DFT results

Calculations on a nearest-neighbor C_B–O_N pair in h-boron nitride (space group P6₃/mmc, hexagonal) (at the measured lattice, charge 0, Cs symmetry) with RPBE yield a mean separation of the defect's oxygen atom from 2 neighbouring boron atoms of 1.401 Å and a mean separation of the defect's carbon atom from 2 neighbouring nitrogen atoms of 1.411 Å.